- CdK2I2F2 (I4/mmm): vdW-DF-cx magnetic moment per atom 0.00 Bohr magnetons per atom
- Sr2PCl (I4_1/amd): r2SCAN+rVV10 magnetic moment per atom 0.00 Bohr magnetons per atom
- thulium digermanate (C2/m): r2SCAN meta-GGA (remark: 4f moments left out) magnetic moment per atom 0.00 Bohr magnetons per atom
- Sc3RuOs2P3 (Amm2): r2SCAN meta-GGA magnetic moment per atom 0.00 Bohr magnetons per atom